Calculated properties

At the r²SCAN level, an O atom (bonded to 1 Ga and 2 Zn; 3.60 Å from the defect) at an O vacancy holding two H (charge 0; as two H on metals; the missing O was bonded to 1 In, 1 Ga and 2 Zn; nearest metals Zn at 1.7 Å, Ga at 1.9 Å, Zn at 2.3 Å, In at 2.4 Å and Zn at 3.5 Å) in amorphous 1:3:2 indium-gallium-zinc oxide (remark: such values missed their lab check; a learned potential made the glass) shows an oxygen-17 quadrupolar coupling C_Q of 4.78 MHz and an EFG asymmetry parameter η of 0.14. At the r²SCAN level, an O atom (bonded to 1 In, 1 Ga and 2 Zn; 3.42 Å from the defect) at an O vacancy (charge +2; the missing O was bonded to 1 In and 3 Zn; nearest metals Zn at 2.0 Å, Zn at 2.0 Å, Zn at 2.3 Å, In at 2.4 Å and In at 3.3 Å) in amorphous 1:1:2 indium-gallium-zinc oxide (remark: such values missed their lab check; a learned potential made the glass; includes a lasting rearrangement of the glass) shows an oxygen-17 quadrupolar coupling C_Q of 3.09 MHz and an EFG asymmetry parameter η of 0.63. According to HSE06 on r2SCAN geometries, an O atom (bonded to 1 In and 3 Zn at 1.95 to 2.42 Å) in amorphous In-Zn oxide (In:Zn = 1:1) (defect-free, quenched sample 4) (remark: such values missed their lab check; a learned potential made the glass; the sign means little, as η is near 1) has an oxygen-17 quadrupolar coupling C_Q of 4.11 MHz. According to r2SCAN with semicore states, an O atom (bonded to 2 In, 1 Ga and 1 Zn at 1.92 to 2.18 Å) in InGaZnO4 (amorphous, low density, 5.53 g/cm³) (pristine, quenched model 2) (remark: such values missed their lab check; a learned potential made the glass) has an oxygen-17 quadrupolar coupling C_Q of -2.42 MHz. According to r²SCAN, an O atom (bonded to 2 In and 1 Ga; 3.54 Å from the defect) at interstitial H (charge -1; as a hydroxyl; nearest metals In at 2.5 Å, Zn at 2.5 Å, In at 2.9 Å, Zn at 3.0 Å and In at 3.2 Å) in amorphous 2:2:1 indium-gallium-zinc oxide (remark: such values missed their lab check; a learned potential made the glass; metals trap two of the electrons, and in HSE06 such forms are almost never as stable as charge +1; includes a lasting rearrangement of the glass) has an oxygen-17 quadrupolar coupling C_Q of 5.41 MHz and an EFG asymmetry parameter η of 0.20. According to LAK on r2SCAN geometries, an O atom (bonded to 2 In and 1 Ga; 3.29 Å from the defect) at an O vacancy (charge 0; the missing O was bonded to 3 In; nearest metals In at 1.8 Å, In at 2.0 Å, In at 2.0 Å, Ga at 3.2 Å and In at 3.6 Å) in amorphous In-Ga oxide (In:Ga = 1:1) (remark: such values missed their lab check; a learned potential made the glass) has an oxygen-17 quadrupolar coupling C_Q of 3.42 MHz. According to HSE06 on r2SCAN geometries, an O atom (bonded to 2 In, 1 Ga and 1 Zn; to 2 In and 1 Zn without the defect; 2.94 Å from the defect) at an O vacancy holding one H (charge -1; as H on metal; the missing O was bonded to 3 In; nearest metals In at 2.1 Å, In at 2.1 Å, In at 2.2 Å, Ga at 3.3 Å and In at 3.3 Å) in amorphous 2:1:2 indium-gallium-zinc oxide (remark: such values missed their lab check; a learned potential made the glass; metals trap two of the electrons, and in HSE06 such forms are almost never as stable as charge +1) has an oxygen-17 quadrupolar coupling C_Q of -3.43 MHz. According to LAK on r2SCAN geometries, an O atom (bonded to 2 Ga and 1 Zn at 1.86 to 1.93 Å) in amorphous Ga-Zn-O with Ga:Zn = 1:2 (pristine, quenched model 1) (remark: such values missed their lab check; a learned potential made the glass) has an oxygen-17 quadrupolar coupling C_Q of 5.42 MHz. According to r²SCAN, an O atom (bonded to 3 Ga; 3.26 Å from the defect) at an O vacancy (charge 0; the missing O was bonded to 3 Ga; nearest metals Ga at 1.1 Å, Ga at 1.7 Å, Ga at 2.6 Å, Ga at 3.1 Å and Ga at 3.5 Å) in Ga2O3 (amorphous) (remark: such values missed their lab check; a learned potential made the glass) has an oxygen-17 quadrupolar coupling C_Q of 6.71 MHz and an EFG asymmetry parameter η of 0.10. At the r²SCAN level, an O atom (bonded to 1 In, 2 Ga and 1 Zn at 2.00 to 2.13 Å) in amorphous 4:2:3 indium-gallium-zinc oxide (pristine, quenched model 4) (remark: such values missed their lab check; a learned potential made the glass) shows an oxygen-17 quadrupolar coupling C_Q of 1.12 MHz and an EFG asymmetry parameter η of 0.22. At the r²SCAN level, an O atom (bonded to 3 In and 1 Ga; 3.63 Å from the defect) at interstitial H (charge +1; as a hydroxyl; nearest metals In at 2.5 Å, In at 2.6 Å, In at 2.8 Å, In at 2.9 Å and In at 2.9 Å) in amorphous In-Ga-O with In:Ga = 3:1 (remark: such values missed their lab check; a learned potential made the glass) shows an oxygen-17 quadrupolar coupling C_Q of 3.82 MHz and an EFG asymmetry parameter η of 0.19. At the LAK on r2SCAN geometries level, an O atom (bonded to 2 In and 2 Ga; 2.33 Å from the defect) at an O vacancy (charge +2; the missing O was bonded to 1 In and 2 Ga; nearest metals Ga at 2.4 Å, In at 2.5 Å, Ga at 2.9 Å, Ga at 2.9 Å and Ga at 3.3 Å) in amorphous 1:4:1 indium-gallium-zinc oxide (remark: such values missed their lab check; a learned potential made the glass) shows an oxygen-17 quadrupolar coupling C_Q of 2.20 MHz. According to LAK on r2SCAN geometries, an O atom (bonded to 3 In at 1.99 to 2.19 Å) in amorphous 3:1:2 indium-gallium-zinc oxide (pristine, quenched model 4) (remark: such values missed their lab check; a learned potential made the glass) has an oxygen-17 quadrupolar coupling C_Q of -4.73 MHz. According to r²SCAN, an O atom (bonded to 4 Zn; 2.65 Å from the defect) at an O vacancy holding one H (charge -1; as H on metal; the missing O was bonded to 1 In and 3 Zn; nearest metals Zn at 1.5 Å, Zn at 1.7 Å, Zn at 1.8 Å, Zn at 2.6 Å and Zn at 2.9 Å) in amorphous In-Zn oxide (In:Zn = 1:3) (remark: such values missed their lab check; a learned potential made the glass; metals trap two of the electrons, and in HSE06 such forms are almost never as stable as charge +1) has an oxygen-17 quadrupolar coupling C_Q of 4.06 MHz and an EFG asymmetry parameter η of 0.41. According to HSE06 on r2SCAN geometries, an O atom (bonded to 1 In, 1 Ga and 2 Zn; 3.96 Å from the defect) at interstitial H (charge -1; as H on metal; nearest metals Zn at 1.7 Å, In at 1.9 Å, Zn at 2.8 Å, Zn at 2.9 Å and Zn at 3.2 Å) in amorphous In-Ga-Zn oxide (In:Ga:Zn = 1:3:6) (remark: such values missed their lab check; a learned potential made the glass; usually not the lowest form at this charge) has an oxygen-17 quadrupolar coupling C_Q of -1.78 MHz. At the HSE06 on r2SCAN geometries level, an O atom (bonded to 2 In and 2 Zn; 3.86 Å from the defect) at an O vacancy holding one H (charge -1; as H on metal; the missing O was bonded to 1 In, 1 Ga and 1 Zn; nearest metals Ga at 1.6 Å, In at 2.2 Å, Zn at 2.9 Å, In at 3.3 Å and In at 3.5 Å) in amorphous In-Ga-Zn oxide (In:Ga:Zn = 5:1:6) (remark: such values missed their lab check; a learned potential made the glass; it may ionize in a larger cell; metals trap two of the electrons, and in HSE06 such forms are almost never as stable as charge +1) shows an oxygen-17 quadrupolar coupling C_Q of 5.01 MHz.